At the Boltzmann equation in PET-MAD, on a structure that the potential relaxed and DFT didn't level, Mg3ZnTe4 (space group P-43m) (temperature: 300) shows a proportion of heat-carrying phonon scattering due to 4-phonon interactions at 300 K (Peierls-Boltzmann equation, machine-learning force field) of 18.1 %, a Λ at κ_cum/κL = 0.5 (MLP-based phonon BTE, 300 K) of 205.9 nm, a lattice thermal conductivity κa at 300 K (Boltzmann transport, ML potential) of 12.82 W/m·K, a b-axis lattice thermal conductivity at 300 K (machine-learned interatomic potential, phonon BTE) of 12.82 W/m·K and a lattice thermal conductivity along the c axis at 300 K (BTE, MLIP) of 12.82 W/m·K.